- tetragonal SrScPt2Ga (space group I-4m2): DFT (r2SCAN) mean Bader basin volume (Sr) 18.4 Å³, mean Bader basin volume (Sc) 11.3 Å³, mean Bader basin volume (Pt) 29.4 Å³, mean Bader basin volume (Ga) 17.7 Å³
- tetragonal Y2TiPt3Al4 (space group P-4m2): DFT (r2SCAN) mean Bader basin volume (Y) 15.8 Å³, mean Bader basin volume (Ti) 13.1 Å³, mean Bader basin volume (Pt) 34.4 Å³, mean Bader basin volume (Al) 9.7 Å³
- orthorhombic La3Cu3Ga2 (space group Cmcm): DFT (r2SCAN) mean Bader basin volume (La) 24.6 Å³, mean Bader basin volume (Cu) 20.8 Å³, mean Bader basin volume (Ga) 21.5 Å³
- monoclinic Cs4AsBr (space group C2/c): r²SCAN+rVV10 mean Bader basin volume (Cs) 45.3 Å³, mean Bader basin volume (As) 62.7 Å³, mean Bader basin volume (Br) 42.7 Å³
- tetragonal SrPd9Sb2 (space group I41/amd): DFT (r2SCAN) mean Bader basin volume (Sr) 18.8 Å³, mean Bader basin volume (Pd) 18.0 Å³, mean Bader basin volume (Sb) 17.4 Å³
- Ca2RuPt3Ge4 (space group P-4m2): DFT (r2SCAN) mean Bader basin volume (Ca) 13.4 Å³, mean Bader basin volume (Ru) 19.7 Å³, mean Bader basin volume (Pt) 24.4 Å³, mean Bader basin volume (Ge) 16.1 Å³
- monoclinic ordered Cs0.4Rb0.6H (space group C2/m): r²SCAN+rVV10 mean Bader basin volume (Cs) 43.2 Å³, mean Bader basin volume (Rb) 31.5 Å³, mean Bader basin volume (H) 20.5 Å³
- tetragonal NiRh2Pd (space group P4/mmm): DFT (r2SCAN) mean Bader basin volume (Ni) 10.5 Å³, mean Bader basin volume (Rh) 14.6 Å³, mean Bader basin volume (Pd) 14.4 Å³
- orthorhombic ordered Ta0.5Nb0.5B2 (space group Immm): DFT (r2SCAN) mean Bader basin volume (Ta) 11.4 Å³, mean Bader basin volume (Nb) 11.3 Å³, mean Bader basin volume (B) 8.1 Å³
- orthorhombic La5Pd6 (space group Cmmm): DFT (r2SCAN) mean Bader basin volume (La) 23.2 Å³, mean Bader basin volume (Pd) 26.4 Å³
- monoclinic CsRbAgP (space group P21/m): r²SCAN+rVV10 mean Bader basin volume (Cs) 36.5 Å³, mean Bader basin volume (Rb) 28.3 Å³, mean Bader basin volume (Ag) 27.9 Å³, mean Bader basin volume (P) 35.6 Å³
- monoclinic K2PuSnBr8 (space group P2/m): r²SCAN+U mean Bader basin volume (K) 22.6 Å³, mean Bader basin volume (Pu) 22.1 Å³, mean Bader basin volume (Sn) 19.3 Å³, mean Bader basin volume (Br) 43.7 Å³
- orthorhombic CsPbPaS4 (space group Imma): r²SCAN+rVV10 mean Bader basin volume (Cs) 37.6 Å³, mean Bader basin volume (Pb) 27.4 Å³, mean Bader basin volume (Pa) 19.2 Å³, mean Bader basin volume (S) 33.6 Å³
- LaBi3 (space group Pm-3m): r²SCAN+rVV10 mean Bader basin volume (La) 24.0 Å³, mean Bader basin volume (Bi) 33.1 Å³
- orthorhombic YSc5Pd6 (space group Cmmm): DFT (r2SCAN) mean Bader basin volume (Y) 14.7 Å³, mean Bader basin volume (Sc) 11.1 Å³, mean Bader basin volume (Pd) 25.3 Å³
- orthorhombic PbSbO2At (space group Cmcm): DFT (r2SCAN) mean Bader basin volume (Pb) 23.4 Å³, mean Bader basin volume (Sb) 20.0 Å³, mean Bader basin volume (O) 14.0 Å³, mean Bader basin volume (At) 43.7 Å³